DFT results

Q: What does r²SCAN give for a Zn atom (bonded to 4 O; 2.31 Å from the defect) at an O vacancy holding one H (charge -1; as H on metal; the missing O was bonded to 1 In and 2 Ga; nearest metals Ga at 1.6 Å, Ga at 1.8 Å, In at 2.3 Å, Zn at 3.2 Å and Zn at 3.2 Å) in low-density a-InGaZnO4 (ρ = 4.75 g/cm³) (remark: not checked against measurements; a learned potential made the glass; metals trap two of the electrons, and in HSE06 such forms are almost never as stable as charge +1; without the cell's charged background, about 0.2 eV higher per unit of positive charge; with the core hole its sign may differ)?
A: The ΔE_B(Zn 1s, initial state) with respect to the pristine-film Zn average is 0.13 eV and the initial-state contribution to the Zn 1s binding energy shift, referenced to the same atom with no defect present is -0.09 eV.

Task: estimate the r²SCAN+rVV10 result for SiHCl3 on O-precovered W(110) (half monolayer, threefold hollows, 2×1 periodicity) (adsorbed as the whole molecule, 0.88 per square nanometre) (remark: at best metastable, as a reacted form is lower in r2SCAN+rVV10).
Answer: shortest non-bonded adsorbate Cl to surface W distance 3.52 Å, largest-magnitude change in Si-Cl bond length on adsorption (signed) 0.013 Å and largest-magnitude change in Si-H bond length on adsorption (signed) -0.003 Å